| Crystal | Symmetry | System | Method | Remark | Computed smallest direct gap [eV] | measured |
|---|---|---|---|---|---|---|
| AgInGeSe<sub>4</sub> | I-4 | [001] axis strained uniaxially by +0.5% | r2SCAN | - | 1.351 | - |
| tetragonal Ba2AgCuTe2F2 | P-4m2 | at 1 GPa | HSE06 | - | 2.374 | - |
| monoclinic silver carbonate | - | under 2.5 GPa | HSE06 | - | 2.776 | - |
| ScGa<sub>5</sub>N<sub>6</sub> | P-4m2 | - | r2SCAN50 | - | 5.969 | - |
| InAl<sub>5</sub>As<sub>3</sub>Sb<sub>3</sub> | P3m1 | (11-20) plane strained biaxially by -1% | LDA | - | 0.253 | - |
| Mg<sub>2</sub>CdZn<sub>2</sub>Se<sub>5</sub> | R3m | (0001) plane strained biaxially by +1% | DD-r2SCANH | - | 2.752 | - |
| TeAsCl | P6<sub>3</sub>mc | [1-100] axis strained uniaxially by -2.4% | DD-RSH-CAM | - | 1.915 | - |
| AlB<sub>3</sub>P<sub>4</sub> | Cm | - | HSE06 | - | 1.591 | - |
| SrCaZr2N4 | P4mm | - | r2SCAN+D3(BJ)-ATM | - | 1.797 | - |
| HgPb3Se3Te | R3m | at 2 GPa | mBJ | - | 0.777 | - |
| Ag<sub>2</sub>Sc<sub>2</sub>S<sub>3</sub>Se | C2 | (001) plane strained biaxially by +2% | PBEsol0 | - | 3.710 | - |
| calcium tungstate | P2/c | (100) plane strained biaxially by -1.6% | DD-RSH-CAM | - | 6.706 | - |
| zinc-blende InP | F-43m | - | LDA | - | 0.562 | band gap 1.35 eV (300 K) |
| BaMg<sub>2</sub>P<sub>2</sub>O<sub>8</sub> | R-3 | - | HSE06 | - | 7.474 | - |
| KLiTe | Pnma | - | HISS | - | 3.709 | - |
| ZnLuNO | Pmma | - | LDA | - | 1.032 | - |
| ScCdAlO4 | R3m | - | HSE06 | - | 3.748 | - |
| Pb<sub>5</sub>S<sub>3</sub>Se<sub>2</sub> | C2/m | - | PBEsol | - | 0.190 | - |
| SrMg2H6 | P4/mmm | at 16 GPa | DD-r2SCANH | - | 4.837 | - |
| CsRbLi2Hg2S4 | Cmm2 | - | AM05 | - | 2.622 | - |
| LaSeCl | Pnma | same cell size and shape as LaTeCl | GW (G0W0 from r2SCAN) | - | 3.241 | - |
| KCd2AlS4 | I-42m | - | DD-RSH-CAM | - | 3.079 | - |
| Sn2GeSi | P-4m2 | -1.5% biaxial strain in the (001) plane, other dimensions held | revTPSS | doubtful: the gap is so narrow that the bands may be crossed or inverted | 0.210 | - |
| half-Heusler TaPtGa | - | [110] axis strained uniaxially by +2% | WC | - | 0.889 | - |